HSE run on rhombohedral LaAlO3 (R-3c), interstitial P (remark: a lower state may be missing; r2SCAN misplaces the host's 4f levels; an unsure finite-size correction; the host's gap may be too narrow; this method missed its lab check) finished: (+5/+3) level relative to the valence band maximum = 2.14 eV, (+5/+3) level's depth below the conduction band minimum = 3.34 eV
r²SCAN+rVV10 with HSE06 band edges run on BiSbTe3 (P2/m), Ga on Bi's site, an ordered alloy (remark: a further charge may be stable; a charge may not be stable; a lower state may be missing; this method missed its lab check) finished: lowest value of q among the stable charge states = -2 e